Simulation summary

When AlHI (Immm, no. 71) is calculated with r2SCAN (remark: doubtful: it relaxed to a cell whose proportions differ from the given one's by over 8%), the volume per atom is 31.8 Å³ per atom.

We ran mBEEF on PbPdTi6 (Pm-3, no. 200) and found that its volume per atom is 16.9 Å³ per atom.